Computed values

PET-MAD-S 1.6 (machine-learned potential) run on Pd2In2Sn (P-3m1) finished: elastic constant C44 = 34.67 GPa, Poisson's ratio (Hill average) = 0.316, longitudinal speed of sound in a polycrystal = 3.732 km/s, transverse speed of sound in a polycrystal = 1.937 km/s, elastic Debye temperature = 236.7 K